Calculated properties

Sr2RhCoSi2 [P-4m2] / PBEsol / calculated Eg 0.0 eV
Mg3Y2CuAu [C2], C2 order / HSE06 / N(E) within ~0.4 eV of EF 0.494 states/eV per atom
trigonal Ba3 Mg1 O9 Ta2 [P-3m1, no. 164], at 3 GPa / HSE06 / average electron effective mass 0.66 m₀
tetragonal Al2 Se1 Sn1 [I-42d, no. 122] / LAK / calculated Eg 1.4 eV
tetragonal Pd4 Rh1 Zn5 [P4/mmm, no. 123] / LDA / N(E) within ~0.2 eV of EF 0.279 states/eV per atom
tetragonal Ir1 Pd1 Si1 [P4/nmm, no. 129] / r2SCAN / N(E) within ~0.2 eV of EF 0.662 states/eV per atom
rhombohedral Al2 C3 Ta5 [R-3m, no. 166], on the lattice of Ta5Ga2C3 / r2SCAN / average distance from each atom to its closest neighbor 2.312 Å / avg. NN distance at the Al site (12 neighbors) 2.960 Å
SrPbMo2O8 [I-4] / RS-DDH / calculated lowest direct bandgap 5.330 eV
monoclinic Ga3 Sb1 Se4 Te2 [Cm, no. 8] / PET-OMAD-S+D3(BJ) (machine-learned potential) / enthalpy of formation -0.3 eV per atom
triclinic Cl2 Mn1 N3 S1 Se1 [P-1, no. 2] / HSE06 / maximum spin magnetic moment on a single atom 2.805 Bohr magnetons
monoclinic Cd2 Mg1 Te6 Zn3 [Cm, no. 8] / vdW-DF-C09 / average electron effective mass 0.09 m₀
trigonal Cl6 Cu1 Ni1 Rb2 [P-3m1, no. 164] / PBEsol / N(E) within ~0.2 eV of EF 0.419 states/eV per atom / spin polarisation of the electronic states near the Fermi level 87.63 % / maximum spin magnetic moment on a single atom 1.286 Bohr magnetons
rhombohedral C4 O1 Ti5 [R-3m, no. 166] / MACE-MPA-0 (machine-learned potential) / C44 155.1 GPa / Voigt-Reuss-Hill Poisson ratio ν_VRH 0.222 / longitudinal sound velocity vl (polycrystalline) 9.659 km/s / polycrystalline transverse sound velocity 5.771 km/s / Debye characteristic temperature from elastic data 878.3 K
triclinic C6H12P2O8 [P-1, no. 2] / r2SCAN (remark: doubtful: it includes the strain energy of another functional's geometry) / enthalpy of formation -0.7 eV per atom
orthorhombic Ga1 In2 P3 [Immm, no. 71] / PBEsol / N(E) within ~0.2 eV of EF 0.531 states/eV per atom
tetragonal Bi1 K1 O6 Ru2 [P4/mmm, no. 123] / LAK (remark: doubtful: it includes the strain energy of another functional's geometry) / enthalpy of formation -1.3 eV per atom
cubic Ag1 B1 C4 N4 [P-43m, no. 215], -1.6% biaxial strain in the (001) plane / HSE12 / calculated Eg 6.5 eV
In2AsSb [Pmn21] / HSE06 (remark: doubtful: it includes the strain energy of another functional's geometry) / total energy with respect to the Pmc21-ordered phase 4.173 meV per atom
Sc2Ga3 [Immm], +1% biaxial strain in the (100) plane / r2SCAN / a 3.867 Å / unit cell dimension b 5.763 Å / lattice parameter c 8.507 Å / D_calc 5.239 g/cm³ / average distance from each atom to its closest neighbor 2.667 Å / shortest Ga–neighbor distance in the first coordination shell 2.475 Å
orthorhombic Ge1 Hf3 O1 [Cmcm, no. 63], +1.2% uniaxial strain along [100] / r2SCAN / a 3.509 Å / unit cell dimension b 10.91 Å / lattice parameter c 8.391 Å / D_calc 12.90 g/cm³ / average distance from each atom to its closest neighbor 2.359 Å / shortest Ge–neighbor distance in the first coordination shell 2.700 Å
triclinic C6H12N4O8Sn [P-1, no. 2] / r²SCAN+D3(BJ) / bulk modulus 9 GPa
orthorhombic Ag2 Cl4 Cu1 Li1 [Fmm2, no. 42] / PBEsol / atomic volume 22 Å^3/atom
hexagonal Ga2 Ni3 Sc1 [P6_3/mmc, no. 194], -2% uniaxial strain along [0001] / r2SCAN / atomic volume 13 Å^3/atom
trigonal Ba1 Pd2 Sb2 Sc1 [P-3m1, no. 164] / MACE-MPA-0 (machine-learned potential) / bulk modulus 58 GPa